According to GGA-PBE, Lu3Sc2N5 [R-3m] has a lattice parameter along the a axis of 3.298 Å and a unit-cell parameter c of 40.34 Å.
At the r²SCAN+SOC level, the (110) surface of LaB5C [P4mm] (8.8 Å film) shows an E_vac − EF of 4.70 eV.
According to RPBE, TaWTe4 [P-6m2] has a N(E) within ~0.4 eV of EF of 0.434 states/eV per atom.
At the revTPSS level, a neutral Si-on-N antisite (next to 2 Ge and 1 Si) in Ge3Si3N8 [P-6] (28-atom cell, from the pure elements) (remark: doubtful: it includes the strain energy of another functional's geometry) shows a defect formation enthalpy ΔHf of 5.32 eV.